DFT results

| compound | space group | case | theory | remark | result |
|---|---|---|---|---|---|
| LaNiO2 | R-3m | - | MGGAC | - | mean Fermi velocity 0.691 10⁵ m/s; largest spin moment on one atom 0.894 μB |
| B19 VPt | Pmma | +2.4% uniaxial strain along [100] | TM | - | mean Fermi velocity 3.098 10⁵ m/s; energy relative to the unstrained cell 11.04 meV/atom; uniaxial stress, positive in tension 9.412 GPa |
| InPbTe2 | P4/mmm | - | PBEsol | doubtful | mean Fermi velocity 5.657 10⁵ m/s |
| Hf2FeIn | P4/mmm | - | WC | doubtful | mean Fermi velocity 2.256 10⁵ m/s |